Calculated properties

rhombohedral Mo2CrMn3 [R-3m], (0001) plane strained biaxially by -0.5% by MACE-MPA-0 (machine-learned potential) → lowest zone-centre optic mode frequency (negative when imaginary) 62.66 cm-1
MgCdTe2 [Pmc21] by r²SCAN → lowest zone-centre optic mode frequency (negative when imaginary) 29.58 cm-1, directionally averaged lattice thermal conductivity κ_L at 300 K 4.963 W/m·K, direction-averaged lattice contribution to the thermal conductivity at 300 K with every element isotopically pure 5.080 W/m·K
Hf3TaSe6Te2 [P2/m] by r2SCAN+D3(BJ) → lowest zone-centre optic mode frequency (negative when imaginary) 20.01 cm-1
hexagonal Mg3Pd2Ag3 [P-62m] by SevenNet-0 (machine-learned potential) → lowest zone-centre optic mode frequency (negative when imaginary) 37.88 cm-1
MgCd3S4 [C2/m] by PBEsol → lowest zone-centre optic mode frequency (negative when imaginary) 72.06 cm-1
hexagonal HfTaAsP [P-6m2] by PBEsol → lowest zone-centre optic mode frequency (negative when imaginary) 79.39 cm-1
ScTiMn4 [F-43m] by PET-OMat-S (machine-learned potential) → lowest zone-centre optic mode frequency (negative when imaginary) 166.1 cm-1
monoclinic SrSnTe2 [Cm] by PET-MAD-S 1.6 (machine-learned potential) → lowest zone-centre optic mode frequency (negative when imaginary) -36.45 cm-1
rhombohedral Pb2Zn5S5Te2 [R3m], in the unit cell of Cd2Zn5S5Te2 by r²SCAN → lowest zone-centre optic mode frequency (negative when imaginary) -44.73 cm-1
monoclinic Hg3In3As2PSe3 [Cm], (010) plane strained biaxially by +1.5% by PBEsol → lowest zone-centre optic mode frequency (negative when imaginary) 30.00 cm-1
cubic Gd3GaO [Pm-3m], -1.2% axial strain in the [001] direction by r²SCAN (remark: not the ground state) → lowest zone-centre optic mode frequency (negative when imaginary) 81.57 cm-1
tetragonal Ti6Ga2C [P4/mmm], +1% axial strain in the [001] direction by PBEsol → lowest zone-centre optic mode frequency (negative when imaginary) 137.1 cm-1